Simulation summary

At the r2SCAN meta-GGA level, interstitial F at the coincidence interface of Al3Sc(111) with Ti(0001) (one solute atom per 0.87 nm², matched at 1:4 surface cells, rotated by 0°, Ti strained by -1.6% and -1.6%) (remark: not checked against measurements; an idealized interface, with no sites tried inside the Ti; the conductor would break within itself first) shows a free-surface segregation energy from an interstitial site in bulk Al3Sc (negative if bound) (solute on the Ti fracture surface) of -3.59 eV.
According to r2SCAN meta-GGA, interstitial C at the metastable form of the coincidence interface of Al3Sc(111) with N-terminated wurtzite AlN(000-1) (Γ = 1/1.16 atoms/nm², 4:13 interface supercell, twisted by 13.9°, AlN lattice strained 3.2% and 3.2%) (remark: not checked against measurements; an idealized interface, with no sites tried inside the AlN; the clean interface may be only metastable; the conductor would break within itself first; the fracture surfaces are metastable; includes a transfer of charge that parted faces wouldn't have) has an energy to move a solute from an interstitial site in bulk Al$_{3}$Sc to the AlN fracture surface (negative if bound) of -2.02 eV.